Computed values

Within DFT-r2SCAN, double perovskite Ba2ScSbO6 is found to have a highest Γ-point phonon frequency of the simulation cell of 748.2 cm^-1. Within r²SCAN+D3(BJ)-ATM, BaPdZn2Si (space group I4mm) (+4.5% shear strain between [110] and [001]) is found to have an electronic density of states near the Fermi level (within about 0.2 eV) of 0.425 states/eV per atom, an E_strain of 4.917 meV/atom and a shear stress τ of 1.712 GPa. tetragonal Sc2NiPd (space group P4/mmm) was studied in HISS, where its lowest optical-branch frequency at the BZ center (negative for an imaginary mode) equals 110.9 cm^-1. XA-type Fe2CoSi was studied in DFT-HSE06 (remark: doubtful: the run may have ended in a false, metastable or unconverged electronic or spin state; without LO-TO splitting), where its top zone-centre optical mode equals 315 cm^-1. LuAlO3 (space group P21/m) was studied in DFT-r2SCAN, where its static dielectric constant κ equals 8.8. When LuAlO3 (orthorhombic, Pnma) is measured, the static permittivity is 12 (film, accumulation capacitance). orthorhombic TaCoAl (space group Imma) was studied in DFT-r2SCAN, where its electronic density of states near the Fermi level (within about 0.2 eV) equals 1.013 states/eV per atom. Within optB88-vdW, monoclinic Au2ZnSnSeTe3 (space group Cm) (remark: doubtful: it includes the strain energy of another functional's geometry) is found to have a formation energy of -0.13 eV atom⁻¹. tetragonal Li2MgPbSe4 (space group I-4) was studied in DFT-r2SCAN, where its lowest optical-branch frequency at the BZ center (negative for an imaginary mode) equals 62.81 cm^-1. Within Stillinger-Weber (force field), rhombohedral Hg5S2SeTe2 (space group R3m) is found to have a mean atomic volume of 28.8 Å³/atom. La2O2Se (space group P-3m1) (at 0.5 GPa) was studied in DFT-PBEsol (remark: without LO-TO splitting), where its top zone-centre optical mode equals 388 cm^-1. Within DFT-r2SCAN, tetragonal LiGaS2 (lithium thiogallate) (space group I-42d) is found to have an average electron effective mass of 0.37 m0. trigonal Cs2RbBr3 (space group P-3m1) was studied in DFT-HSE06, where its cell parameter a equals 5.106 angstrom, its c-axis lattice parameter equals 12.54 angstrom, its crystal density equals 3.467 g/cc and its average distance from each atom to its closest neighbor equals 3.593 angstrom. Within DD-r²SCANH, monoclinic Sc2Te3 (scandium(III) telluride) (space group P21/m) is found to have a theoretical bandgap of 1.03 eV. GaAl3PSb3 (space group Pm) was studied in PET-OMAD-S (machine-learned potential), where its bulk modulus equals 56 GPa. tetragonal Hf4PtCu (space group P4/mmm) was studied in DFT-r2SCAN (remark: without LO-TO splitting), where its top zone-centre optical mode equals 175 cm^-1. Within DFT (LDA), tetragonal ZrIr2Pd (space group P4/mmm) (remark: doubtful: it includes the strain energy of another functional's geometry) is found to have a formation energy of -0.69 eV atom⁻¹.